First-principles data

DFT (r2SCAN) predicts that a Ga atom (bonded to 4 O; to 5 O without the defect; 3.90 Å from the defect) at interstitial H (charge -1; as a hydroxyl; nearest metals Zn at 2.2 Å, Ga at 2.6 Å, Ga at 2.7 Å, Ga at 2.8 Å and Ga at 2.9 Å) in Ga-Zn-O in the amorphous phase (Ga:Zn at. ratio 5:1) (remark: such values missed their lab check; a learned potential made the glass; metals trap two of the electrons; includes a lasting rearrangement of the glass) has a C_Q(⁷¹Ga) of 14.4 MHz and a ηQ of 0.23.